compound, space group, case, functional, remark, result
V3Sb4, C2/m, -, DFT (PBEsol), -, highest magnetic moment on any atom 1.19 μB; spontaneous magnetization 0.00 T; abs(P(EF)) 0.00 %; energy change from FM to the most stable non-FM ordering -16 meV per magnetic atom
YAgO2, R-3m, -, r2SCAN meta-GGA, -, modulus of rigidity (G) 30.9 GPa; Young's modulus (Y) 85.2 GPa
Zr2O, P312, (11-23) surface, r2SCAN+rVV10, -, surface energy 2.07 J m⁻²
ordered In0.75Al0.25As, P-43m, (100) slab, r2SCAN meta-GGA, "on (100), C next to In, H to As", "DFT-r2SCAN reaction barrier for CH4 dissociation from the adsorbed molecular precursor 1.97 eV; r2SCAN CH4(g) dissociative chemisorption barrier 1.897 eV; final-state energy for CH4 dissociation onto adjacent sites (r2SCAN) 0.44 eV; ETS(CH4 dissociation, r²SCAN) 1.90 eV"